DFT results

When Hf9InSn2 (P4/mmm) is calculated with DFT (r2SCAN), the unscreened plasma energy of free electrons is 3.03 eV, the least unscreened plasma energy over polarisations is 2.65 eV, the lowest plasmon is 16.85 eV, the plasmonic quality −ε1/ε2 at 633 nm is 0.45, the sunlight absorbed by an opaque piece is 39 % and the daylight through a 10 nm film is 28 %.

When vacancy-ordered double perovskite Br6Cs2Ru is calculated with r2SCAN+rVV10, the mean Bader basin volume (Cs) is 35.6 Å³, the mean Bader basin volume (Ru) is 14.0 Å³ and the mean Bader basin volume (Br) is 34.9 Å³.